Simulation summary

1. RhPd5Zn6 (space group Cmmm, No. 65): DFT (r2SCAN) unscreened free-carrier plasma energy ħω_p 5.96 eV, lowest bare plasma energy over all polarisations 5.56 eV, −ε′/ε″ (633 nm) 0.36, opaque-surface solar absorptance α_sol 36 %, visible light transmittance of a 10 nm film 33 %, hyperbolic bandwidth 0.00 eV